Calculated properties

compound, case, functional, remark, result
the gas-phase protolysis Ga(C2H5)(NH2)2 + NH3 → Ga(NH2)3 + C2H6, -, PBE0-D3(BJ)//ωB97X-D3(BJ), the same calculation in ωB97M-V missed its lab check on activation energies, singlet TS enthalpy relative to isolated reactants (T = 298 K) 93.3 kJ mol⁻¹
gas-phase proton-transfer reaction SiH₂Cl₂ + HBr → SiHBrCl₂ + H₂, -, PW6B95-D3(BJ)//ωB97X-D3(BJ), the same calculation in ωB97M-V missed its lab check on activation energies, singlet TS enthalpy relative to isolated reactants (T = 298 K) 141.4 kJ mol⁻¹
gas-phase exchange SiH₂Cl₂ + SiH₄ = 2 SiH₃Cl, -, ωB97M-V//ωB97X-D3(BJ), not checked against measurements, singlet TS enthalpy relative to isolated reactants (T = 298 K) 174.5 kJ mol⁻¹
gas-phase abstraction pathway from RhH(CO)₄ + F to Rh(CO)₄ + HF, -, CCSD(T)//ωB97X-D3(BJ), "the same calculation in ωB97M-V missed its lab check on activation energies; its basis overbinds saddles with such heavy atoms, so the barrier is probably too low", activation enthalpy at 298 K relative to the separated reactants on the doublet surface -101.1 kJ mol⁻¹
gas-phase protolysis MoO2(acac)2 + CH3CH(CH3)OH → MoO2(CH3CH(CH3)O)(acac) + Hacac, "Hacac: acetylacetone (enol), acac: acetylacetonate", PW6B95-D3(BJ)//ωB97X-D3(BJ), the same calculation in ωB97M-V missed its lab check on activation energies; the saddle lies below the separated products, singlet TS enthalpy relative to isolated reactants (T = 298 K) -13.7 kJ mol⁻¹
the gas-phase abstraction B(CH3)3 + O → B(CH2)(CH3)2 + OH, -, r2SCAN-D4//ωB97X-D3(BJ), the same calculation in ωB97M-V missed its lab check on activation energies, enthalpic barrier at 298 K from infinitely separated reactants along the triplet reaction path -25.6 kJ mol⁻¹
gas-phase reaction MoCp2 + Si(OH)(OSiH3)3 → MoH(OSi(OSiH3)3)Cp2, second reactant: a molecular model of a lone silanol; surface modeled: silica, PBE0-D3(BJ)//ωB97X-D3(BJ), not checked against measurements, singlet TS enthalpy relative to isolated reactants (T = 298 K) 14.4 kJ mol⁻¹
gas-phase proton-transfer reaction HfI₄ + H₂O₂ → Hf(OOH)I₃ + HI, -, PW6B95-D3(BJ)//ωB97X-D3(BJ), the same calculation in ωB97M-V missed its lab check on activation energies, singlet TS enthalpy relative to isolated reactants (T = 298 K) 2.4 kJ mol⁻¹
gas-phase protolysis Pt(CH3)3Cp + CH3OH → Pt(CH3O)(CH3)3 + CpH, -, ωB97M-V//ωB97X-D3(BJ), this method missed its lab check on activation energies; the saddle lies below the separated products, singlet TS enthalpy relative to isolated reactants (T = 298 K) 91.3 kJ mol⁻¹
the gas-phase abstraction MoH2(EtCp)2 + OH → MoH2(cyclo[C(CHCH3)CHCHCHCH])(EtCp) + H2O, -, PW6B95-D3(BJ)//ωB97X-D3(BJ), the same calculation in ωB97M-V missed its lab check on activation energies, activation enthalpy at 298 K relative to the separated reactants on the doublet surface -47.1 kJ mol⁻¹
the gas-phase protolysis MnCp2 + CH3CH2OH → Mn(CH3CH2O)Cp + CpH, -, PBE0-D3(BJ)//ωB97X-D3(BJ), the same calculation in ωB97M-V missed its lab check on activation energies; the saddle lies below the separated products; a ground state's spin is unsure, "activation enthalpy at 298 K (from separated reactants, sextet path) 14.8 kJ/mol"
bimolecular oxidative-addition reaction between Rh(CH₂CHCH₂)(CO)(g) and SiH₂Cl₂(g) producing Rh(CH₂CHCH₂)(SiH₂Cl)Cl(CO)(g), -, PW6B95-D3(BJ)//ωB97X-D3(BJ), "the same calculation in ωB97M-V missed its lab check on activation energies; part of the path wasn't followed, so the barrier may be higher; a lower saddle may exist", singlet TS enthalpy relative to isolated reactants (T = 298 K) -58.1 kJ mol⁻¹
the gas-phase protolysis Rh(MeCp)(chd) + PH3 → Rh(PH2)(chd) + MeCpH, "MeCpH: 1-methylcyclopentadiene, chd: 1,3-cyclohexadiene", PW6B95-D3(BJ)//ωB97X-D3(BJ), the same calculation in ωB97M-V missed its lab check on activation energies; the saddle lies below the separated products, singlet TS enthalpy relative to isolated reactants (T = 298 K) 122.3 kJ mol⁻¹
the gas-phase silylation MoOCl3 + SiH2Cl2 → MoO(SiHCl2)Cl2 + HCl, -, PW6B95-D3(BJ)//ωB97X-D3(BJ), not checked against measurements, activation enthalpy at 298 K relative to the separated reactants on the doublet surface 105.4 kJ mol⁻¹
gas-phase ligand exchange PtH(CH3)2Cp + SiH4 → PtH2(CH3)Cp + SiH3CH3, -, PBE0-D3(BJ)//ωB97X-D3(BJ), not checked against measurements, singlet TS enthalpy relative to isolated reactants (T = 298 K) 166.7 kJ mol⁻¹
gas-phase ligand exchange via proton transfer WBr₅ + (CH₃)₂NNH₂ → W(CH₃N(CH₃)NH)Br₄ + HBr, -, r2SCAN-D4//ωB97X-D3(BJ), the same calculation in ωB97M-V missed its lab check on activation energies; strong spin-orbit coupling is left out, activation enthalpy at 298 K relative to the separated reactants on the doublet surface -33.9 kJ mol⁻¹
the gas-phase reaction CH2CCHCHCHCCH → CHCCHCCHCCH + H2, -, r2SCAN-D4//PBE0-D3(BJ), the same calculation in ωB97M-V missed its lab check on main-group barriers, "activation enthalpy ΔH‡ at 298 K, one step 342.9 kJ mol⁻¹"
gas-phase silylation Ni(CH2CHCH2)Cp + SiHCl3 → Ni(SiCl3)Cp + CH3CHCH2, -, r2SCAN-D4//ωB97X-D3(BJ), not checked against measurements, enthalpic barrier at 298 K from infinitely separated reactants along the triplet reaction path 78.1 kJ mol⁻¹
gas-phase reaction MoH2Cp2 + SiH(NH2)3 → MoH3Cp + Si(NH2)3(cyclo[CHCHCHCHCH]), second reactant: a molecular model of a hydride on nitride; surface modeled: silicon nitride, r2SCAN-D4//ωB97X-D3(BJ), "not checked against measurements; the saddle lies below the separated products; another of the model's groups binds in the highest saddle, which may lie too low", singlet TS enthalpy relative to isolated reactants (T = 298 K) 193.4 kJ mol⁻¹
gas-phase ligand transfer Sn(N(CH₃)₂)4 + Si₂H₆ -> SnH(N(CH₃)₂)3 + CH₃N(CH₃)SiH₂SiH₃, -, ωB97M-V//ωB97X-D3(BJ), not checked against measurements, singlet TS enthalpy relative to isolated reactants (T = 298 K) 28.6 kJ mol⁻¹
gas-phase abstraction Ir(EtCp)(CO)2 + OH → Ir(cyclo[C(CH₂CH₂)CHCHCHCH])(CO)₂ + H₂O, -, PW6B95-D3(BJ)//ωB97X-D3(BJ), the same calculation in ωB97M-V missed its lab check on activation energies, activation enthalpy at 298 K relative to the separated reactants on the doublet surface -15.8 kJ mol⁻¹
the gas-phase protolysis YCl3 + HCOOH → Y(HCOO)Cl2 + HCl, -, CCSD(T)//ωB97X-D3(BJ), "the same calculation in ωB97M-V missed its lab check on activation energies; the saddle lies below the separated products; its basis overbinds saddles with such heavy atoms, so the barrier is probably too low", singlet TS enthalpy relative to isolated reactants (T = 298 K) -81.8 kJ mol⁻¹
the gas-phase ligand exchange SnH3(CH3) + AlH3 → SnH4 + AlH2(CH3), -, PW6B95-D3(BJ)//ωB97X-D3(BJ), not checked against measurements, singlet TS enthalpy relative to isolated reactants (T = 298 K) 32.5 kJ mol⁻¹
the gas-phase insertion SiBr4 + SiHCl → SiHBrClSiBr3, -, CCSD(T)//ωB97X-D3(BJ), "the same calculation in ωB97M-V missed its lab check on activation energies; its basis overbinds saddles with such heavy atoms, so the barrier is probably too low", singlet TS enthalpy relative to isolated reactants (T = 298 K) 12.2 kJ mol⁻¹
the gas-phase ligand exchange Mo(CH2CHCH2)4 + SiH3N(CH3)2 → Mo(CH2CHCH2)3(N(CH3)2) + SiH3CH2CHCH2, -, PW6B95-D3(BJ)//ωB97X-D3(BJ), "not checked against measurements; part of the path wasn't followed, so the barrier may be higher", singlet TS enthalpy relative to isolated reactants (T = 298 K) 188.1 kJ mol⁻¹
the gas-phase ligand exchange BBr(CH2CH3)2 + Zn(C2H5)2 → B(CH2CH3)3 + Zn(C2H5)Br, -, PBE0-D3(BJ)//ωB97X-D3(BJ), not checked against measurements, singlet TS enthalpy relative to isolated reactants (T = 298 K) -5.0 kJ mol⁻¹
gas-phase protolysis NbCp(CO)4 + HI → NbI(CO)4 + CpH, -, ωB97M-V//ωB97X-D3(BJ), this method missed its lab check on activation energies, singlet TS enthalpy relative to isolated reactants (T = 298 K) 119.0 kJ mol⁻¹
bimolecular oxidative-addition reaction between PtCl₂(CO)₂(g) and HF(g) producing PtHCl₂F(CO)₂(g), -, PBE0-D3(BJ)//ωB97X-D3(BJ), the same calculation in ωB97M-V missed its lab check on activation energies; a far lower saddle may exist, singlet TS enthalpy relative to isolated reactants (T = 298 K) 295.9 kJ mol⁻¹
homogeneous gas reaction Sn(CH₃)₄ + GeH₂ → Sn(GeH₂CH₃)(CH₃)₃ (bond insertion), -, CCSD(T)//ωB97X-D3(BJ), "the same calculation in ωB97M-V missed its lab check on activation energies; its basis overbinds saddles with such heavy atoms, so the barrier is probably too low", singlet TS enthalpy relative to isolated reactants (T = 298 K) 1.8 kJ mol⁻¹
gas-phase proton-transfer reaction Si(CH₃)₂(OCH₃)₂ + CH₃OH → Si(CH₃)(OCH₃)₃ + CH₄, -, ωB97M-V//ωB97X-D3(BJ), this method missed its lab check on activation energies, singlet TS enthalpy relative to isolated reactants (T = 298 K) 159.8 kJ mol⁻¹
gas-phase proton-transfer reaction Nb(NH₂)₂Cl₃ + NH₃ → Nb(NH₂)₃Cl₂ + HCl, -, CCSD(T)//ωB97X-D3(BJ), "the same calculation in ωB97M-V missed its lab check on activation energies; the saddle lies below the separated products; its basis overbinds saddles with such heavy atoms, so the barrier is probably too low", singlet TS enthalpy relative to isolated reactants (T = 298 K) 31.5 kJ mol⁻¹
bimolecular gas-phase abstraction step GeH₃ + SiCl(CH₃)₃ → GeH₃Cl + Si(CH₃)₃, -, CCSD(T)//ωB97X-D3(BJ), "the same calculation in ωB97M-V missed its lab check on activation energies; its basis overbinds saddles with such heavy atoms, so the barrier is probably too low", activation enthalpy at 298 K relative to the separated reactants on the doublet surface 119.2 kJ mol⁻¹